Simulation summary

reactant complex of the gas-phase ligand exchange Ta(N(CH3)2)5 + AlH(CH3)2 → TaH(N(CH3)2)4 + Al(N(CH3)2)(CH3)2, singlet state | ωB97X-D3(BJ) | d(Ta–N) for the bond broken by the reaction 2.31 Å | Ta-N Mayer bond order (bond broken by the reaction) 0.47 | d(Al–H) for the bond broken by the reaction 1.60 Å | Al-H Mayer bond order (bond broken by the reaction) 0.97 | Ta-H bond distance (bond that forms during the reaction) 3.78 Å | MBO of the Ta–H bond that forms in the reaction 0.00
intermediate of the gas-phase ligand exchange Ta((CH3)3CN)(N(CH3)2)3 + Al(CH3)2Cl → Ta((CH3)3CN)(N(CH3)2)2Cl + Al(N(CH3)2)(CH3)2, total spin 0, having both the existing and the new bonds | ωB97X-D3(BJ) | d(Ta–N) for the bond broken by the reaction 2.19 Å | Ta-N Mayer bond order (bond broken by the reaction) 0.59 | d(Al–Cl) for the bond broken by the reaction 2.26 Å | Al-Cl Mayer bond order (bond broken by the reaction) 0.70 | Ta-Cl bond distance (bond that forms during the reaction) 2.65 Å | MBO of the Ta–Cl bond that forms in the reaction 0.41
gas-phase protolysis Ta(N(CH3)2)5 + H2O2 → Ta(N(CH3)2)4(OOH) + HN(CH3)2 | ωB97X-D3(BJ) | length of the first reactant's tantalum–nitrogen bond undergoing reaction 2.02 Å | MBO(Ta–N) for the reacting bond in the first reactant 1.10 | Hirshfeld partial charge on the Ta atom of the first reactant 0.73 e | length of the reacting H–O bond in the second reactant 0.97 Å | Mayer bond order of the reacting H-O bond in the second reactant 0.98
product complex formed when Ta(N(CH3)2)5 is protonolyzed by N2H4 in the gas phase to Ta(N(CH3)2)4(NH2NH) and HN(CH3)2, singlet state | ωB97X-D3(BJ) | d(Ta–N) for the bond broken by the reaction 2.42 Å | Ta-N Mayer bond order (bond broken by the reaction) 0.37 | d(H–N) for the bond broken by the reaction 2.26 Å | H-N Mayer bond order (bond broken by the reaction) 0.00 | Ta-N bond distance (bond that forms during the reaction) 2.08 Å | MBO of the Ta–N bond that forms in the reaction 1.01